Simulation summary

compound; space group; system; method; density of states N(E) averaged over approximately EF ± 0.4 eV [states/eV per atom]
tetragonal TaPd6Bi; P4/mmm; Pd_Bi^0, supercell of 32 atoms; optB88-vdW; 0.471